First-principles data

| compound | symmetry | case | method | remark | result |
|---|---|---|---|---|---|
| Y2Sc4InN7 | Imm2 | neutral Sc vacancy (site 2 of 4), 28-atom cell | LDA | - | computed widest band gap in the vicinity of the Fermi level 0.757 eV; computed HOMO-LUMO energy gap ΔEHL 0.000 eV |
| ZnHg2In3P3S3 | Cm | - | HSE06 | - | E_f -0.40 eV atom⁻¹ |
| MgPd5Ga2 | Fmmm | - | PBEsol | - | cell volume per atom 14.6 Å³/atom |
| CsNaPtAs2(100) | Cmcm | film thickness 10.2 Å | r2SCAN | - | EA 1.61 eV |
| MgPd7Sb2As2 | C2/m | - | HISS | - | density of states N(E) averaged over approximately EF ± 0.4 eV 0.351 states/eV per atom |
| Ba2NbSnO6 | Fm-3m | - | PBEsol | doubtful: the cell and its end members may not have kept one structure | alloy formation enthalpy from the Pm-3m parent compounds BaSnO3 and BaNbO3 64.31 meV atom⁻¹ |
| Co3GaAl2(110) | P4/mmm | film thickness 6.0 Å | HSE06 | - | work function 4.70 eV |
| YIrPtSi2 | P4/nmm | - | PET-MAD-S 1.6 (machine-learned potential) | without LO-TO splitting | highest Γ-point phonon frequency 417 cm⁻¹ |
| SrBi2O6(11-20) | P-31m | film thickness 11.2 Å | optB88-vdW | - | ionisation energy 7.23 eV |
| SnGe3Se3Te | R3m | - | HSE06 | - | E_f -0.19 eV atom⁻¹ |
| SrMg6Sn2 | P4/mmm | Bi_Sn center, substitution level 1/8 | PBEsol | - | substitution energy E_sub 0.03 eV |
| W2GaSi3 | P4mm | neutral Vac_Ga center, 24-atom cell, chemical potentials of the pure elements | PET-OMat-S (machine-learned potential) | - | ΔEf 2.31 eV |
| CaPS3 | C2/m | two-dimensional crystal, 2 monolayers | rev-vdW-DF2 | - | avg. NN distance rNN 2.203 Å; thickness excluding van der Waals radii 9.943 Å; average interlayer spacing 6.554 Å |
| Co2ZnGe(110) | P4/mmm | film thickness 6.0 Å | HISS | - | work function 4.68 eV |
| RbNiBr3 | P63/mmc | (11-20) surface, 10.9 Å film | r2SCAN | not the ground state | magnetic moment per atom 0.40 μB/atom |
| BaGeAs | - | (11-20) film, about 9 Å thick, with Al for the outermost As | HSE06 | - | density of states N(E) averaged over approximately EF ± 0.2 eV 0.407 states/eV per atom |
| Ca6GaAu7 | P1 | long dopant–dopant distance | r2SCAN | - | closest separation of the Ga atom pair 4.868 Å |
| W5Al | C2/m | - | r2SCAN | - | average distance between W and its 8 nearest neighbours 2.726 Å |
| PdNi3 | P4/mmm | (110) surface, 5.5 Å film | BLYP+SOC | - | computed Eg 0.00 eV |
| PuRu(110) | Pm-3m | film thickness 11.7 Å | PBEsol | doubtful | avg. NN distance rNN 2.773 Å; extent of the slab's atomic coordinates along the surface normal 9.617 Å; minimum nearest-neighbour distance 2.625 Å |
| CaWF6 | Fm-3m | - | r2SCAN | - | cell parameter a 8.436 Å; density ρ 3.738 g/cm3; avg. NN distance rNN 2.005 Å; minimum nearest-neighbour distance 1.971 Å |
| Cs2HgClBr3 | Immm | (100) surface, 13.6 Å film | HSE06 | - | EA 3.79 eV |
| La2PdCuGe2 | P-6m2 | - | r2SCAN | - | cell parameter a 4.313 Å; c-axis lattice parameter 8.451 Å; density ρ 7.234 g/cm3; avg. NN distance rNN 2.747 Å; minimum nearest-neighbour distance 2.490 Å |
| PdSeO3 | C2/m | two-dimensional crystal, 1L | HSE06 | - | computed min. direct gap 1.893 eV; harmonic mean of the directional hole effective masses 1.168 m_0 |